SrIrSi (No. 64) by DFT (r2SCAN) → Ir 5d electron count per atom (filled states) 8.4, Ir 5d-band center vs. E_F (occupied states) -2.79 eV, Si 3p electron count per atom (filled states) 3.2, Si 3p-band center vs. E_F (occupied states) -3.05 eV
Hf3In (No. 221) by DFT (r2SCAN) → Hf 5d electron count per atom (filled states) 3.1, Hf 5d-band center vs. E_F (occupied states) -1.61 eV, In 5s electron count per atom (filled states) 1.0, In 5s-band center vs. E_F (occupied states) -6.58 eV, In 5p electron count per atom (filled states) 2.5, In 5p-band center vs. E_F (occupied states) -2.77 eV
ThCu4Al8 (I4/mmm) by DFT (r2SCAN) → Th 6d electron count per atom (filled states) 3.4, Th 6d-band center vs. E_F (occupied states) -3.14 eV, Th 5f electron count per atom (filled states) 0.6, Th 5f-band center vs. E_F (occupied states) -1.68 eV, Cu 3d electron count per atom (filled states) 9.7, Cu 3d-band center vs. E_F (occupied states) -4.27 eV
Ca3Ni4Al4 (I-43m) by DFT (r2SCAN) → Ni 3d electron count per atom (filled states) 8.9, Ni 3d-band center vs. E_F (occupied states) -2.02 eV, Al 3p electron count per atom (filled states) 2.7, Al 3p-band center vs. E_F (occupied states) -2.31 eV
C8H12Li2N2O13 (P21/m) by r2SCAN+rVV10 → H 1s electron count per atom (filled states) 0.4, normalized first moment of the occupied H 1s projected density of states about the VBM -6.49 eV
Ti2Mn2Ir2GeSi (No. 115) by DFT (r2SCAN) → Ti 3d electron count per atom (filled states) 2.9, normalized first moment of the occupied Ti 3d projected density of states about the VBM -3.02 eV, Mn 3d electron count per atom (filled states) 6.2, normalized first moment of the occupied Mn 3d projected density of states about the VBM -1.50 eV, Ir 5d electron count per atom (filled states) 8.0, normalized first moment of the occupied Ir 5d projected density of states about the VBM -4.25 eV
K4La3NpTe8 (No. 166) by r2SCAN+rVV10 → Np 5f electron count per atom (filled states) 4.2, normalized first moment of the occupied Np 5f projected density of states about the VBM -0.56 eV, Te 5s electron count per atom (filled states) 1.7, normalized first moment of the occupied Te 5s projected density of states about the VBM -10.24 eV, Te 5p electron count per atom (filled states) 4.8, normalized first moment of the occupied Te 5p projected density of states about the VBM -1.85 eV
LaMnGa4 (No. 51) by DFT (r2SCAN) → La 5d electron count per atom (filled states) 2.3, La 5d-band center vs. E_F (occupied states) -2.49 eV, La 4f electron count per atom (filled states) 0.2, La 4f-band center vs. E_F (occupied states) -1.42 eV, Mn 3d electron count per atom (filled states) 5.8, Mn 3d-band center vs. E_F (occupied states) -2.49 eV
Sc2Rh3Al (Cmmm) by DFT (r2SCAN) → Sc 3d electron count per atom (filled states) 1.8, Sc 3d-band center vs. E_F (occupied states) -2.97 eV, Rh 4d electron count per atom (filled states) 8.4, Rh 4d-band center vs. E_F (occupied states) -3.06 eV, Al 3p electron count per atom (filled states) 2.2, Al 3p-band center vs. E_F (occupied states) -3.69 eV
RhGaAl2 (No. 63) by DFT (r2SCAN) → Rh 4d electron count per atom (filled states) 8.5, Rh 4d-band center vs. E_F (occupied states) -3.28 eV, Ga 4s electron count per atom (filled states) 1.1, Ga 4s-band center vs. E_F (occupied states) -6.43 eV, Ga 4p electron count per atom (filled states) 2.0, Ga 4p-band center vs. E_F (occupied states) -4.35 eV
Ni3Rh2 (No. 166) by DFT (r2SCAN) → Ni 3d electron count per atom (filled states) 8.7, Ni 3d-band center vs. E_F (occupied states) -2.25 eV, Rh 4d electron count per atom (filled states) 8.3, Rh 4d-band center vs. E_F (occupied states) -3.12 eV
Sc6Ni5Zn (No. 65) by DFT (r2SCAN) → Sc 3d electron count per atom (filled states) 2.0, Sc 3d-band center vs. E_F (occupied states) -2.07 eV, Ni 3d electron count per atom (filled states) 8.9, Ni 3d-band center vs. E_F (occupied states) -2.07 eV, Zn 3d electron count per atom (filled states) 9.9, Zn 3d-band center vs. E_F (occupied states) -7.52 eV
ScAgZn11 (No. 12) by DFT (r2SCAN) → Sc 3d electron count per atom (filled states) 2.3, Sc 3d-band center vs. E_F (occupied states) -1.42 eV, Ag 4d electron count per atom (filled states) 9.8, Ag 4d-band center vs. E_F (occupied states) -5.79 eV, Zn 3d electron count per atom (filled states) 10, Zn 3d-band center vs. E_F (occupied states) -7.75 eV
Ca2In (No. 62) by DFT (r2SCAN) → In 5s electron count per atom (filled states) 1.6, In 5s-band center vs. E_F (occupied states) -5.15 eV, In 5p electron count per atom (filled states) 3.5, In 5p-band center vs. E_F (occupied states) -1.01 eV
K2CoCl4 (P21/c) by r2SCAN+U+rVV10 → K 3p electron count per atom (filled states) 6.0, normalized first moment of the occupied K 3p projected density of states about the VBM -11.63 eV, Co 3d electron count per atom (filled states) 7.2, normalized first moment of the occupied Co 3d projected density of states about the VBM -2.70 eV, Cl 3p electron count per atom (filled states) 5.7, normalized first moment of the occupied Cl 3p projected density of states about the VBM -1.60 eV
NiCuAl2 (No. 225) by DFT (r2SCAN) → Ni 3d electron count per atom (filled states) 9.0, Ni 3d-band center vs. E_F (occupied states) -2.41 eV, Cu 3d electron count per atom (filled states) 9.7, Cu 3d-band center vs. E_F (occupied states) -4.40 eV, Al 3p electron count per atom (filled states) 2.5, Al 3p-band center vs. E_F (occupied states) -4.65 eV
RbGdZnS3 (No. 63) by r2SCAN+rVV10 → Rb 4p electron count per atom (filled states) 6.0, normalized first moment of the occupied Rb 4p projected density of states about the VBM -9.93 eV, Gd 5d electron count per atom (filled states) 1.9, Gd 4f electron count per atom (filled states) 7.1, normalized first moment of the occupied Gd 4f projected density of states about the VBM -3.77 eV, Zn 3d electron count per atom (filled states) 10
CeEuNi2Sn4 (No. 38) by DFT (r2SCAN) → Eu 4f electron count per atom (filled states) 6.8, Eu 4f-band center vs. E_F (occupied states) -0.38 eV, Ni 3d electron count per atom (filled states) 8.9, Ni 3d-band center vs. E_F (occupied states) -1.94 eV, Sn 5s electron count per atom (filled states) 1.3, Sn 5s-band center vs. E_F (occupied states) -7.75 eV
C6H6Br2Cl2CuN4 (No. 15) by r2SCAN+rVV10 → Cu 3d electron count per atom (filled states) 9.4, normalized first moment of the occupied Cu 3d projected density of states about the VBM -2.23 eV, C 2p electron count per atom (filled states) 2.6, normalized first moment of the occupied C 2p projected density of states about the VBM -5.29 eV, N 2p electron count per atom (filled states) 3.7, normalized first moment of the occupied N 2p projected density of states about the VBM -5.99 eV
Sr2PdAuSb2 (No. 187) by r2SCAN+rVV10 → Pd 4d electron count per atom (filled states) 9.5, Pd 4d-band center vs. E_F (occupied states) -2.50 eV, Au 5d electron count per atom (filled states) 9.7, Au 5d-band center vs. E_F (occupied states) -4.75 eV, Sb 5s electron count per atom (filled states) 1.7, Sb 5s-band center vs. E_F (occupied states) -9.28 eV
Li2SnP2O7 (No. 2) by DFT (r2SCAN) → Sn 5s electron count per atom (filled states) 1.8, normalized first moment of the occupied Sn 5s projected density of states about the VBM -3.16 eV, Sn 5p electron count per atom (filled states) 1.0, normalized first moment of the occupied Sn 5p projected density of states about the VBM -3.73 eV, P 3p electron count per atom (filled states) 1.1, normalized first moment of the occupied P 3p projected density of states about the VBM -5.94 eV
Ba2FeRhO6 (No. 225) by r2SCAN+U → O 2p electron count per atom (filled states) 5.1, O 2p-band center vs. E_F (occupied states) -2.81 eV
AgCd3Hf3F20 (No. 176) by DFT (r2SCAN) → F 2p electron count per atom (filled states) 5.6, normalized first moment of the occupied F 2p projected density of states about the VBM -2.75 eV
La4RhSn (P21/m) by DFT (r2SCAN) → Sn 5s electron count per atom (filled states) 1.4, Sn 5s-band center vs. E_F (occupied states) -7.01 eV, Sn 5p electron count per atom (filled states) 3.0, Sn 5p-band center vs. E_F (occupied states) -1.64 eV
La2PtAu (No. 11) by DFT (r2SCAN) → Au 5d electron count per atom (filled states) 9.5, Au 5d-band center vs. E_F (occupied states) -5.17 eV
MnRh14Zn (No. 38) by DFT (r2SCAN) → Mn 3d electron count per atom (filled states) 5.5, Mn 3d-band center vs. E_F (occupied states) -2.95 eV, Rh 4d electron count per atom (filled states) 8.2, Rh 4d-band center vs. E_F (occupied states) -3.02 eV, Zn 3d electron count per atom (filled states) 10, Zn 3d-band center vs. E_F (occupied states) -7.20 eV
La2GaAl (P4/mmm) by DFT (r2SCAN) → La 5d electron count per atom (filled states) 2.2, La 5d-band center vs. E_F (occupied states) -1.84 eV, La 4f electron count per atom (filled states) 0.2, La 4f-band center vs. E_F (occupied states) -0.98 eV, Ga 4s electron count per atom (filled states) 1.2, Ga 4s-band center vs. E_F (occupied states) -5.88 eV
La4RuZn (No. 216) by DFT (r2SCAN) → La 5d electron count per atom (filled states) 2.3, La 5d-band center vs. E_F (occupied states) -1.43 eV, La 4f electron count per atom (filled states) 0.2, La 4f-band center vs. E_F (occupied states) -1.31 eV, Ru 4d electron count per atom (filled states) 7.3, Ru 4d-band center vs. E_F (occupied states) -2.14 eV
LaZn3P3 (P63/mmc) by DFT (r2SCAN) → La 5d electron count per atom (filled states) 2.1, La 4f electron count per atom (filled states) 0.2, normalized first moment of the occupied La 4f projected density of states about the VBM -2.00 eV, Zn 3d electron count per atom (filled states) 10, normalized first moment of the occupied Zn 3d projected density of states about the VBM -7.28 eV, P 3p electron count per atom (filled states) 4.4
thallium(I) dihydrogen phosphate (TlH2PO4) (No. 2) by DFT (r2SCAN) → P 3p electron count per atom (filled states) 1.1, normalized first moment of the occupied P 3p projected density of states about the VBM -5.48 eV, O 2p electron count per atom (filled states) 5.0, normalized first moment of the occupied O 2p projected density of states about the VBM -3.17 eV
SnAs2Se4 (R-3m) by r2SCAN+rVV10 → Se 4p electron count per atom (filled states) 4.3, normalized first moment of the occupied Se 4p projected density of states about the VBM -3.17 eV
PdSn3 (No. 63) by DFT (r2SCAN) → Pd 4d electron count per atom (filled states) 9.3, Pd 4d-band center vs. E_F (occupied states) -3.46 eV, Sn 5s electron count per atom (filled states) 1.6, Sn 5s-band center vs. E_F (occupied states) -6.73 eV, Sn 5p electron count per atom (filled states) 2.3, Sn 5p-band center vs. E_F (occupied states) -3.53 eV